Simulation summary

At the HSE level, ZrSc2Pt3Zn3 (Amm2) shows a formation energy per atom of -0.98 eV/atom.